DFT results

Crystal & Symmetry & Theory & D(E) averaged from about 0.4 eV below to about 0.4 eV above E$_{F}$ [states/eV per atom] & E$_{mix}$ (ref. InAlB$_{2}$P$_{4}$ and InAlB$_{2}$Sb$_{4}$, both Pmm2) [meV per atom] \\
\hline
InAlB2Sb3P & Pmm2 & r²SCAN+SOC & 0.194 & 34.04 \\